Computed values

p(2×2)-O/Ir(111) (0.25 ML, fcc hollow), surface Ir atom (bonded to O and 9 Ir, and to C of the adsorbate; 1.0 Å below the adsorbate-free surface's top heavy atom) beside the adsorbed product of the step Ru(EtCp)2 → Ru(EtCp)* + EtCp*, coverage 0.98 per nm² by r2SCAN+rVV10 (remark: the product may have lower forms) → internuclear distance of the iridium-oxygen bond 2.06 Å, smallest bond length d(Ir–Ir) 2.60 Å, longest Ir-Ir bond distance 2.95 Å, d(Ir–C_ads) 2.24 Å
monoclinic HfO2 (P21/c), C on O's site next to Mg on Hf's site, charge 0, spin 1, on the O site with 3 Hf at a mean 2.08 Å, about C1 symmetry, nucleus: O with 3 Hf at 2.02 to 2.11 Å, 2.73 Å from the atom with the most spin by DD-PBE0 on HSE06 geometries (remark: the ground state is unsure; the sign means little, as η is near 1) → ¹⁷O quadrupole coupling constant -0.79 MHz
amorphous oxide with a metal composition of In:Ga:Zn = 5:1:6, O atom (neighbours Zn at 1.90 Å (which has 3 O), Zn at 1.95 Å (4 O), Zn at 1.98 Å (4 O), Zn at 2.09 Å (4 O); 2.61 Å from the defect) at an O vacancy (charge +2; the missing O was bonded to 2 In and 2 Zn; nearest metals Zn at 2.1 Å, In at 2.2 Å, In at 2.6 Å, Zn at 2.8 Å and Zn at 3.1 Å) by r²SCAN (remark: not checked against measurements; a learned potential made the glass; without the cell's charged background, about 0.2 eV higher per unit of positive charge; with the core hole its sign may differ) → O 1s binding energy shift without final-state effects, relative to the O average in the defect-free film 0.83 eV, initial-state oxygen 1s core-electron binding energy minus that of the same atom without the defect 0.80 eV
InGaZnO4 (P2/m, no. 10), Hf–vacancy complex (Hf(In)–V(Ga)), with its cations ordered, on the In site with 6 O neighbours at a mean 2.19 Å, net spin 3 μB at charge +3 and 2 μB at charge +2 by DD-r2SCAN (remark: the same atoms are lower as another defect; the spin is unsure; an unsure charge correction) → (+3/+2) triple donor level above the valence band 1.15 eV, (+3/+2) triple donor level below the conduction band 2.94 eV